Computed values

We ran DFT-r2SCAN on Ag2ClI (P3m1) and found that its atomic volume is 31.0 Å³ per atom.

We ran DFT-HSE06 on Zr2MnAg (P4/mmm) (7.5 GPa) and found that its density of electronic states g(E) within roughly 0.2 eV on either side of the Fermi level is 0.551 states/eV per atom and its avg. Fermi velocity v_F is 4.610 10⁵ m/s.

When Ag3CuY4Te8 (P-4) (at the lattice parameters of Ag3CuIn4Te8) is calculated with DFT-HSE06, the calculated minimum direct band gap is 2.349 eV.

We ran GW (G0W0 from r²SCAN) on cubic K2TeBr6 (Fm-3m) (-2% uniaxial strain along [001]) and found that its calculated minimum direct band gap is 3.757 eV.

We ran DFT-PBEsol on Na2CaSiSe4 (I-42m) (remark: without LO-TO splitting) and found that its maximum zone-center phonon frequency (no LO-TO splitting) is 407 cm⁻¹.

We ran r²SCAN+D3(BJ) on C2N2O3 (Pnma) and found that its bulk modulus B is 10 GPa.

When HgCd5S2Te4 (P3m1) is calculated with DFT-PBEsol, the elastic stiffness coefficient c44 is 11.63 GPa, the VRH Poisson's ratio is 0.362, the v_L (polycrystal) is 3.272 km s⁻¹, the transverse acoustic velocity v_T in polycrystalline form is 1.520 km s⁻¹ and the Debye temperature from elastic constants is 162.2 K.

When fcc nickel (uniaxial strain ∥ [111]: +1.5%) is calculated with MACE-MPA-0 (machine-learned potential), the energy relative to the unstrained structure is 2.511 meV atom⁻¹ and the longitudinal stress in uniaxial tension (+) or compression (−) is 4.881 GPa.

We ran WC on niobium monosulfide (NbS) (P-6m2) ((0001)-plane biaxial strain: +0.75%) and found that its density of electronic states g(E) within roughly 0.2 eV on either side of the Fermi level is 0.639 states/eV per atom and its avg. Fermi velocity v_F is 5.504 10⁵ m/s.

We ran DFT-r2SCAN on Ca3VN3 (Cmcm) and found that its calculated minimum direct band gap is 1.290 eV.

We ran DFT (LDA) on CoNiAgSb4 (C2/m) ((010)-plane biaxial strain: +0.5%) and found that its density of electronic states g(E) within roughly 0.4 eV on either side of the Fermi level is 0.577 states/eV per atom.

We ran DFT-r2SCAN on VPt3Zn2 (P4/mmm) ((001) biaxial strain, ε_∥ = +1.6%, ε_⊥ = 0) and found that its mean nearest-neighbour distance is 2.691 angstrom, its shortest Pt nearest-neighbour distance is 2.689 angstrom and its longest Pt bond length in the first coordination shell is 2.830 angstrom.

When TaNb2MoS8 (P-6m2) is calculated with HSE06+D3(BJ) (remark: doubtful: it includes the strain energy of another functional's geometry), the formation energy from the elements is -1.17 eV/atom.

When Ag2Si3 (P63/mmc) (at the lattice parameters of Ag2Ge3) is calculated with optB88-vdW, the density of electronic states g(E) within roughly 0.2 eV on either side of the Fermi level is 0.399 states/eV per atom.

When SrScS2 (R-3m) is calculated with DFT-r2SCAN, the a-axis length is 3.901 angstrom, the lattice parameter c is 19.83 angstrom, the volumetric mass density is 3.749 g/cm3 and the mean nearest-neighbour distance is 2.733 angstrom.

When NaAuI6 (P-1) is calculated with PET-OMAD-S (machine-learned potential), the lowest Γ-point phonon frequency excluding acoustic modes (imaginary reported as negative) is 26.90 cm⁻¹.